TiMo3Se3Te5 (space group P1)
functional: SOGGA11
N(E) within ~0.4 eV of E_F: 0.473 states/eV per atom